Within DFT-PBEsol, NS3Sc4 [Pm-3m, cubic] is found to have a calculated density of 3.842 g/cm3, a mean distance to the closest neighbouring atom of 2.502 Å, a cell length a of 5.005 Å, a mean interatomic distance between sulfur and its 6 nearest neighbouring atoms of 2.502 Å and a mean interatomic distance between nitrogen and its 6 nearest neighbouring atoms of 2.502 Å.
Within PET-OMat-S (machine-learned potential), CoRuSi [F-43m, cubic] is found to have a GH of 30.77 GPa, an E_VRH of 86.93 GPa, an elastic stiffness constant C11 of 205.2 GPa, an elastic stiffness constant C12 of 146.2 GPa, an elastic stiffness constant C44 of 31.62 GPa and a Poisson's ratio (Hill) of 0.413.